First-principles data

tetragonal YMnRuC2 (space group I-4m2), cobalt atom occupying a ruthenium lattice site, 1 in 5 by PBEsol => a-axis lattice constant 3.571 Å, c-axis lattice parameter 9.531 Å, mean dopant–neighbour distance over the 4 closest atoms 1.908 Å, relative change in volume per atom -2.272 %
PdAu4Ag3, (100) slab, about 10 Å thick ({110} on the underlying tetragonal axes) by PBEsol => a-axis lattice constant 4.038 Å, lattice parameter b 16.16 Å, mean nearest-neighbor separation 2.820 Å, thickness between the outermost atoms 8.171 Å